Calculated properties

slab model of the tetragonal ZrO2 (101) surface (P42/nmc, free-standing, 6 cation layers), Miller indices on a 3.6 × 3.6 × 5.2 Å lattice, bare, 1 Y dopant(s) on Zr sites + 1 H interstitial(s) per 45 Å², dopants in cation layer 2
functional: r2SCAN+rVV10
remark: not checked against measurements
dopant-induced mean bond-vector change of cation layer 1 (layers counted from the face near the dopants): 0.54 angstrom
dopant-induced mean bond-vector change of cation layer 2 (layers counted from the face near the dopants): 0.33 angstrom
dopant-induced mean bond-vector change of cation layer 3 (layers counted from the face near the dopants): 0.09 angstrom
dopant-induced mean bond-vector change of cation layer 4 (layers counted from the face near the dopants): 0.03 angstrom
dopant-induced mean bond-vector change of cation layer 5 (layers counted from the face near the dopants): 0.01 angstrom
dopant-induced mean bond-vector change of cation layer 6 (layers counted from the face near the dopants): 0.02 angstrom

a free-standing (0001) film of 6 cation layers cut from hexagonal (P-3m1) La2O3, indexed on a 3.9 × 3.9 × 6.1 Å cell, 2×2 cell, bare, doped with 1 Si for La and 1 N for O per 53 Å² cell, dopants in the second cation layer
functional: r2SCAN+rVV10
remark: not checked against measurements
dopant-induced mean bond-vector change of cation layer 1 (layers counted from the face near the dopants): 0.31 angstrom
dopant-induced mean bond-vector change of cation layer 2 (layers counted from the face near the dopants): 0.59 angstrom
dopant-induced mean bond-vector change of cation layer 3 (layers counted from the face near the dopants): 0.18 angstrom
dopant-induced mean bond-vector change of cation layer 4 (layers counted from the face near the dopants): 0.06 angstrom
dopant-induced mean bond-vector change of cation layer 5 (layers counted from the face near the dopants): 0.04 angstrom
dopant-induced mean bond-vector change of cation layer 6 (layers counted from the face near the dopants): 0.04 angstrom

vacuum-separated HfO2 (010) slab containing 6 cation planes and constructed from the non-centrosymmetric orthorhombic structure (space group Pca2_1), polar axis c, 2×1 cell, bare, doped with 2 Y for Hf and 1 O vacancy per 53 Å² cell, dopants in the outermost cation layer at the face with the higher vacuum level before doping
functional: r2SCAN+rVV10
remark: not checked against measurements
mean change on doping in the bond vectors of cation layer 1, counted from the face with the higher vacuum level before doping: 0.68 angstrom
mean change on doping in the bond vectors of cation layer 2, counted from the face with the higher vacuum level before doping: 0.26 angstrom
mean change on doping in the bond vectors of cation layer 3, counted from the face with the higher vacuum level before doping: 0.10 angstrom
mean change on doping in the bond vectors of cation layer 4, counted from the face with the higher vacuum level before doping: 0.02 angstrom
mean change on doping in the bond vectors of cation layer 5, counted from the face with the higher vacuum level before doping: 0.01 angstrom
mean change on doping in the bond vectors of cation layer 6, counted from the face with the higher vacuum level before doping: 0.00 angstrom

m-HfO2 (-111) slab in vacuum (P21/c, 6 cation layers), bare, 1 La_Hf + 1 H_i per 44 Å² cell, dopants in the second cation layer
functional: r2SCAN+rVV10
remark: not checked against measurements
dopant-induced mean bond-vector change of cation layer 1 (layers counted from the face near the dopants): 0.10 angstrom
dopant-induced mean bond-vector change of cation layer 2 (layers counted from the face near the dopants): 0.25 angstrom
dopant-induced mean bond-vector change of cation layer 3 (layers counted from the face near the dopants): 0.12 angstrom
dopant-induced mean bond-vector change of cation layer 4 (layers counted from the face near the dopants): 0.03 angstrom
dopant-induced mean bond-vector change of cation layer 5 (layers counted from the face near the dopants): 0.01 angstrom
dopant-induced mean bond-vector change of cation layer 6 (layers counted from the face near the dopants): 0.01 angstrom